Computed values

Crystal, Space group, Theory, Shortest Ag–X distance (X in the first shell) [Å], Maximum distance from Ag to its first-shell neighbors [Å]
SrLaAgSe3, #12, HSE06, 2.690, 2.776
monoclinic AgCNS, -, r²SCAN, 2.123, 2.123